Crystal	Symmetry	System	observed	Theory	Result
cubic Ga4Bi3Sb	P-43m	-	-	PET-MAD-S 1.6 (machine-learned potential)	ΔH_f -0.1 eV/atom
hexagonal Nb2CuZn3	P63/mmc	aluminum at the zinc position, 1 in 18	-	PET-OMat-S (machine-learned potential)	ΔE_sub -0.7 eV
tetragonal Mn3Fe6PdNi2	P4mm	cobalt at the nickel position (next to 8 Fe and 4 Mn), 1 in 8	-	r2SCAN+rVV10	density of electronic states g(E) within roughly 0.4 eV on either side of the Fermi level 0.634 states/eV per atom; spin polarization P close to the Fermi level -52.48 %; total magnetization of the cell 120.8 μB; max. atomic spin moment m_s 3.648 μB
trigonal Au2Cu4Sn3Bi3	P3m1	-	-	PBEsol	density of electronic states g(E) within roughly 0.4 eV on either side of the Fermi level 0.410 states/eV per atom
In4GaP5	I-4m2	-	Ga0.2In0.8P (alloy, F-43m): band gap = 1.54 eV (single crystal, 300 K, direct, absorption)	HSE06	theoretical band-gap energy 1.5 eV
tetragonal YTaO4	I41md	-	-	rMS-RPBEl	hole effective mass m_h* harmonically averaged over directions 2.107 mₑ
orthorhombic Ti2CoPd	Cmmm	-	-	EAM (force field)	C44 79.32 GPa; Voigt-Reuss-Hill Poisson ratio ν_VRH 0.376; longitudinal wave speed c_L in a polycrystal 5.120 km s⁻¹; v_t (polycrystal) 2.281 km s⁻¹; Debye temperature from elastic constants 308.1 K
NiNb2S4Se2	-	antimony at the sulfur position (next to 3 Nb) in a sheet, 1 in 12	-	HSE06	density of electronic states g(E) within roughly 0.4 eV on either side of the Fermi level 0.177 states/eV per atom
cubic Ta2VFe(110) surface	Fm-3m	4.3 Å film	-	HISS	theoretical band-gap energy 0.0 eV
trigonal Y3AuZn2	P-3m1	cadmium at the gold position, 1 in 6	-	PET-OMat-S (machine-learned potential)	ΔE_sub 1.2 eV
trigonal Pt5Se8Te2	P-3m1	-	-	r2SCAN+D3(BJ)+SOC	density of electronic states g(E) within roughly 0.4 eV on either side of the Fermi level 0.285 states/eV per atom
rhombohedral LiBa3SrB3N6	R-3m	-	-	AK13	hole effective mass m_h* harmonically averaged over directions 0.939 mₑ
orthorhombic YNbIr2Sb2	Pmn21	-	-	TASK	theoretical band-gap energy 0.9 eV
tetragonal BaMn2Ge2	I4/mmm	-	-	PET-OMat-S (machine-learned potential)	cell volume per atom 22 A^3/atom
Mg3SnSe4	I-42m	(100) surface, 6.1 Å film	-	HSEsol	theoretical E_g (direct) 1.739 eV
wurtzite CdSe	P63mc	zinc at the cadmium position, 1 in 18	undoped CdSe (wurtzite, P63mc): band gap = 1.73 eV	HLE16	theoretical widest DOS gap near the Fermi level E_F 1.882 eV; theoretical energy gap between occupied and unoccupied states 1.882 eV